Computed values

When La4Rh4PbSi3 [I4mm] is calculated with DFT-LDA (remark: doubtful: it includes the strain energy of another functional's geometry), the ΔH<sub>f</sub> is -0.8 eV/atom.
We ran r²SCAN+SOC on orthorhombic TiWPtAl<sub>3</sub> [Amm2, No. 38] and found that its ΔH<sub>f</sub> is -0.5 eV/atom.
We ran DFT (PBEsol) on tetragonal ordered Sr<sub>0.75</sub>Ca<sub>0.25</sub>RhSn [I4mm, No. 107] and found that its ΔH<sub>f</sub> is -0.6 eV/atom.
We ran r²SCAN+rVV10+SOC on tetragonal CaPdZn<sub>6</sub> [P4/mmm, No. 123] and found that its density of states within about 0.2 eV of the Fermi energy is 0.429 states/eV per atom.